At the r2SCAN+U level, BaAg$_2$MnV$_2$O$_8$ (P$\bar{3}$) shows an elastic constant C$_{15}$ of 0.1 GPa.
According to r2SCAN, intermetallic Sr$_2$Ir$_2$InSn$_3$ (Cm) has an elastic constant C$_{46}$ of -0.3 GPa.
According to r2SCAN, Sc3TaO7 (Cmcm) has an elastic constant C$_{44}$ of 83.6 GPa, an elastic constant C$_{55}$ of 129 GPa and an elastic constant C$_{66}$ of 89.4 GPa.
According to r2SCAN, copper cadmium titanium oxide (Cu$_3$CdTi$_4$O$_{12}$) (Im$\bar{3}$) has an elastic constant C$_{11}$ of 410 GPa, an elastic constant C$_{12}$ of 143 GPa and an elastic constant C$_{44}$ of 98.8 GPa.
According to r2SCAN+rVV10, Sb5Se5S2 (C2/m) (remark: elastically unstable) has an elastic constant C$_{46}$ of -7.8 GPa.
At the r2SCAN level, calcium cobalt rhodium boride (Ca$_2$Co$_3$Rh$_2$B$_4$) (Fmmm) shows an elastic constant C$_{44}$ of 106 GPa, an elastic constant C$_{55}$ of 102 GPa and an elastic constant C$_{66}$ of 98.2 GPa.
According to r2SCAN, strontium calcium indium nitride (SrCaInN) (Cmcm) has an elastic constant C$_{44}$ of 42.2 GPa, an elastic constant C$_{55}$ of 28.3 GPa and an elastic constant C$_{66}$ of 24.3 GPa.
At the r2SCAN level, MoNiPt6 (C2/m) shows an elastic constant C$_{46}$ of -12.3 GPa.
At the r2SCAN+rVV10 level, Ca(NH2SO3)2·4H2O (C2/c) shows an elastic constant C$_{11}$ of 73.5 GPa, an elastic constant C$_{12}$ of 34.0 GPa, an elastic constant C$_{13}$ of 22.8 GPa, an elastic constant C$_{22}$ of 63.9 GPa, an elastic constant C$_{23}$ of 18.2 GPa and an elastic constant C$_{33}$ of 37.4 GPa.
According to r2SCAN, yttrium cobalt nickel germanide (Y$_2$CoNiGe$_4$) (Amm2) has an elastic constant C$_{11}$ of 167 GPa, an elastic constant C$_{12}$ of 71.3 GPa, an elastic constant C$_{13}$ of 109 GPa, an elastic constant C$_{22}$ of 163 GPa, an elastic constant C$_{23}$ of 76.3 GPa and an elastic constant C$_{33}$ of 182 GPa.
According to r2SCAN, titanium nickel rhodium arsenide (Ti$_3$Ni$_2$Rh$_2$As$_4$) (Pm) has an elastic constant C$_{46}$ of 1.0 GPa.
According to r2SCAN, strontium iridium gold carbide (Sr$_2$IrAuC) (P4/mmm) has an elastic constant C$_{11}$ of 119 GPa, an elastic constant C$_{12}$ of 26.1 GPa, an elastic constant C$_{13}$ of 20.0 GPa, an elastic constant C$_{33}$ of 372 GPa, an elastic constant C$_{44}$ of 15.5 GPa and an elastic constant C$_{66}$ of 26.8 GPa.
At the r2SCAN level, Nb$_2$BS MAX phase shows an elastic constant C$_{11}$ of 335 GPa, an elastic constant C$_{12}$ of 95.4 GPa, an elastic constant C$_{13}$ of 131 GPa, an elastic constant C$_{33}$ of 340 GPa and an elastic constant C$_{44}$ of 149 GPa.
At the r2SCAN level, intermetallic La$_4$Ag$_3$Au (Pm) shows an elastic constant C$_{11}$ of 81.7 GPa, an elastic constant C$_{12}$ of 48.6 GPa, an elastic constant C$_{13}$ of 52.4 GPa, an elastic constant C$_{22}$ of 84.6 GPa, an elastic constant C$_{23}$ of 42.0 GPa and an elastic constant C$_{33}$ of 67.5 GPa.
According to r2SCAN+rVV10, C$_{14}$H$_{22}$Cl$_4$N$_4$ (P$\bar{1}$) has an elastic constant C$_{45}$ of 0.0 GPa, an elastic constant C$_{46}$ of 4.1 GPa and an elastic constant C$_{56}$ of -1.3 GPa.
At the r2SCAN level, intermetallic Hf$_2$Ir$_3$Al$_9$ (Cmcm) shows an elastic constant C$_{11}$ of 319 GPa, an elastic constant C$_{12}$ of 101 GPa, an elastic constant C$_{13}$ of 82.8 GPa, an elastic constant C$_{22}$ of 325 GPa, an elastic constant C$_{23}$ of 84.0 GPa and an elastic constant C$_{33}$ of 293 GPa.